{"formula": "Heusler TaRu2Al", "sg": "Fm-3m", "case": "at 15 GPa", "xc": "PBE", "lowest optical phonon at the zone centre (negative if imaginary) [cm⁻¹]": 191.9}
{"formula": "TiV2NbO8", "sg": "Cmm2", "case": "-2% uniaxial strain along [001]", "xc": "AM05", "density of states within about 0.4 eV of the Fermi level [states/eV per atom]": 0.409, "spin polarisation near the Fermi level [%]": 72.43, "largest spin moment on one atom [μB]": 1.317}
{"formula": "ordered In0.8Al0.2P", "sg": "R3m", "xc": "LDA", "formation energy [eV per atom]": -0.27}
{"formula": "MgB2HfO6", "sg": "R-3", "xc": "PBE", "remark": "doubtful", "mean electron effective mass [electron masses]": 2.13}
{"formula": "Pt6PbSb", "sg": "P4/mmm", "case": "+1.5% uniaxial strain along [110], other dimensions held", "xc": "PBEsol", "theoretical band gap [eV]": 0.00}
{"formula": "Pt3NiGe2Si2", "sg": "Pm", "xc": "PET-OMat-S (machine-learned potential)", "bulk modulus [GPa]": 154}
{"formula": "Sn3Zn2O5", "sg": "I4/mmm", "xc": "MACE-MPA-0 (machine-learned potential)", "volume [Å³ per atom]": 16.4}
{"formula": "ZrTiV2N4", "sg": "P2/m", "xc": "PBE", "remark": "doubtful", "volume [Å³ per atom]": 9.8}